HfRuRhIn [P-43m] by LAK (remark: doubtful: it includes the strain energy of another functional's geometry) -> relative energy vs. F$\bar{4}$3m ordering -8.529 meV atom⁻¹
NaCaIrH$_{6}$ [No. 129] by DFT-LDA -> relative energy vs. F$\bar{4}$3m ordering 7.948 meV atom⁻¹
LiNbIrAl [No. 129] by SCAN (remark: doubtful: it includes the strain energy of another functional's geometry) -> relative energy vs. F$\bar{4}$3m ordering 490.0 meV atom⁻¹
TaTcIrAl [P4/nmm] by RPA@r²SCAN -> relative energy vs. F$\bar{4}$3m ordering 15.14 meV atom⁻¹
HfPdAgAl [No. 131] by GGA-PBEsol (remark: doubtful) -> relative energy vs. F$\bar{4}$3m ordering 7.646 meV atom⁻¹
MgScCuZn [P42/mmc] by SCAN+rVV10 (remark: doubtful: it includes the strain energy of another functional's geometry) -> relative energy vs. F$\bar{4}$3m ordering 77.32 meV atom⁻¹
LiZrIrSn [No. 215] by DFT-LDA (remark: doubtful: it includes the strain energy of another functional's geometry) -> relative energy vs. F$\bar{4}$3m ordering 280.5 meV atom⁻¹
NaPrRuH$_{6}$ [No. 129] by r²SCAN (remark: doubtful: it includes the strain energy of another functional's geometry) -> relative energy vs. F$\bar{4}$3m ordering 14.53 meV atom⁻¹